Calculated properties

ωB97M-V//ωB97X-D3(BJ) predicts that the gas-phase dissociative ionization e⁻ + Si(NHtBu)2 → Si(NHtBu)⁺ + NHtBu + 2 e⁻ (remark: not checked against measurements) has a reaction threshold energy from thermochemistry at 0 K of 10.09 eV.
CCSD(T)//ωB97X-D3(BJ) gives the gas-phase dissociative ionization e⁻ + AlF2(NH2) → AlF(NH2)⁺ + F + 2 e⁻ (remark: not checked against measurements) a reaction threshold energy from thermochemistry at 0 K of 14.41 eV.
r2SCAN-D4//ωB97X-D3(BJ) predicts that the gas-phase dipolar dissociation e⁻ + Fe(OH) → Fe⁺ + OH⁻ + e⁻ (remark: not checked against measurements; a ground state's spin is unsure) has a reaction threshold energy from thermochemistry at 0 K of 9.87 eV.
B2GP-PLYP-D3(BJ)//ωB97X-D3(BJ) predicts that the gas-phase DI channel e⁻ + SiHFClBr → 2e⁻ + SiHFBr⁺ + Cl (remark: not checked against measurements) has a reaction threshold energy from thermochemistry at 0 K of 12.62 eV.
B2GP-PLYP-D3(BJ)//ωB97X-D3(BJ) predicts that gas-phase dissociative attachment (e + SiF₂(OH) → OH⁻ + SiF₂) (remark: not checked against measurements) has a reaction threshold energy from thermochemistry at 0 K of 1.69 eV.
PBE0-D3(BJ)//ωB97X-D3(BJ) predicts that the gas-phase DI channel e⁻ + CHClI₂ → 2e⁻ + CClI₂⁺ + H has a reaction threshold energy from thermochemistry at 0 K of 11.34 eV.
PBE0-D3(BJ)//ωB97X-D3(BJ) gives the ZnCl(CO) + Cl⁺ + 2e⁻ channel in the electron ionization of gas-phase ZnCl₂(CO) (remark: not checked against measurements; a ligand is only loosely held, with no true bond) a reaction threshold energy from thermochemistry at 0 K of 17.39 eV.
PBE0-D3(BJ)//ωB97X-D3(BJ) predicts that the gas-phase dissociative ionization e⁻ + SnCl2(NCMe) → SnCl2⁺ + MeCN + 2 e⁻ (NCMe: acetonitrile) (remark: not checked against measurements) has a reaction threshold energy from thermochemistry at 0 K of 10.46 eV.
PBE0-D3(BJ)//ωB97X-D3(BJ) predicts that the gas-phase dissociative ionization e⁻ + SiMe2(SMe) → SiMe2⁺ + SMe + 2 e⁻ (remark: not checked against measurements) has a reaction threshold energy from thermochemistry at 0 K of 10.43 eV.
CCSD(T)//ωB97X-D3(BJ) gives the reaction MoClBr₂(g) + e⁻ → MoBr₂(g) + Cl⁻(g) (remark: not checked against measurements) a reaction threshold energy from thermochemistry at 0 K of 0.37 eV.
PBE0-D3(BJ)//ωB97X-D3(BJ) predicts that the gas-phase dissociative ionization e⁻ + RuCp(allyl)(CO) → RuCp(allyl) + CO⁺ + 2 e⁻ (remark: not checked against measurements) has a reaction threshold energy from thermochemistry at 0 K of 16.22 eV.
ωB97M-V//ωB97X-D3(BJ) predicts that the gas-phase dissociative electron attachment e⁻ + BH2Ph → BHPh⁻ + H (remark: not checked against measurements) has a reaction threshold energy from thermochemistry at 0 K of 3.91 eV.